First-principles data

Q: What does DFT-r2SCAN give for a (11-20) slab of Zr2Pd3NiAl2 [P3m1, No. 156] (10.5 Å thick film)?
A: The WF is 4.31 eV.

Task: estimate the WC result for a (11-20) slab of ruthenium monoboride (RuB) [P-6m2, No. 187] (5.7 Å thick film).
Answer: WF 4.40 eV

Q: What does DFT-PBEsol give for a (10-10) slab of Mg6IrPd2 [P-3m1, No. 164] (7.9 Å thick film)?
A: The WF is 3.79 eV.

Task: estimate the DFT-r2SCAN result for the (11-20) surface of Sc4GaC2Sb [P-6m2] (6.6 Å film) (remark: doubtful).
Answer: WF 2.88 eV

Task: estimate the DFT-PBEsol result for the (110) surface of MgScHfFe [P4mm] (10.8 Å film).
Answer: WF 3.78 eV

Task: estimate the HSEsol result for a (10-10) thin film of Zr8NO2 (around 12 Å in thickness, indices relative to the ordered structure's axes, outermost O exchanged for C).
Answer: WF 3.58 eV

Task: estimate the HISS result for a (11-20) thin film of IrRhZn4Si2 (~8 Å thick).
Answer: WF 5.00 eV

Q: What does WC give for a (1 1 0) slab of V4W3Cr [P4/mmm, No. 123] (10.7 Å thick film)?
A: The WF is 4.49 eV.

Q: What does DFT-PBEsol give for a (0 1 0) slab of Al2Cu [P21/m, No. 11] (5.6 Å thick film)?
A: The WF is 4.29 eV.

Q: What does r2SCAN+SOC give for a (1 0 0) slab of La2Rh2Pd [P4/mbm, No. 127] (3.7 Å thick film)?
A: The WF is 2.76 eV.

Q: What does optB88-vdW give for a (001) thin film of Sc2NiAl4Si2 (around 9 Å in thickness, indices relative to the ordered structure's axes, outermost Sc exchanged for Lu)?
A: The WF is 3.04 eV.

Q: What does DFT-HSE06 give for a (0 0 1) slab of Mg3ZnAl [C2/m, No. 12] (8.3 Å thick film)?
A: The WF is 3.89 eV.